First-principles data

compound, symmetry, method, cell volume per atom [Å^3/atom]
Ge2SnS2Se, "Cm, #8", PBEsol, 21.6